Ca3BiP (C2/c) | HSE06 | computed smallest direct band-gap energy Eg,dir 1.42 eV | computed band-gap energy (incl. SOC) 1.04 eV | computed Eg^dir (with SOC) 1.04 eV
Na2AgPuBr6 (P21/c, no. 14) | r2SCAN+U | mean Bader effective charge QB of Na 0.89 e | mean Bader effective charge QB of Ag 0.56 e | mean Bader effective charge QB of Pu 1.93 e | mean Bader effective charge QB of Br -0.71 e
Ba8PtSi2O14 (C2/m, no. 12) | r2SCAN | b-axis hole effective mass 4.7 m_0 | effective hole mass 24° away from the [101] direction 29 m_0
EuMn2As2 (P-3m1, no. 164) | r2SCAN | real part of the dielectric function at 633 nm 12 | imaginary part of the dielectric function at 633 nm 8.8